Calculated properties

orthorhombic Ni3Cu in Cmmm, no. 65, neutral Cu vacancy, nickel-rich, 32 atoms/cell; r²SCAN (remark: doubtful); formation energy E_f 1.56 eV
orthorhombic Ti5VC3 in Cmmm, no. 65, neutral Ti vacancy (site 3 of 4), 36-atom host supercell, chemical potentials taken from the elemental phases; PBEsol; formation energy E_f 5.05 eV
rhombohedral Sc4IrCu2Zn in R-3m, no. 166, neutral Sc vacancy (14-fold site), 32-atom host supercell, chemical potentials taken from the elemental phases; HSE06 (remark: doubtful: it includes the strain energy of another functional's geometry); formation energy E_f 3.02 eV
V5Mo4 in I4/mmm, neutral N interstitial, 27-atom cell, Mo-rich; PBEsol; formation energy E_f -2.23 eV
trigonal Mg4Rh2Ag3 in P-3m1, no. 164, neutral Ag on the Rh site, 36-atom host supercell, chemical potentials taken from the elemental phases; r²SCAN+rVV10 (remark: doubtful: it includes the strain energy of another functional's geometry); formation energy E_f 0.56 eV
orthorhombic perovskite KNbO3, neutral C at an interstitial site, 30-atom host supercell, chemical potentials taken from the elemental phases; r²SCAN; formation energy E_f 4.95 eV
AuSnBi in F-43m, neutral Au-on-Sn antisite, 24-atom cell, from the pure elements; PBEsol (remark: doubtful); formation energy E_f 0.72 eV
Y2Ni3Cu in P63/mmc, neutral Y vacancy, 36-atom cell, from the pure elements; r²SCAN; formation energy E_f 0.29 eV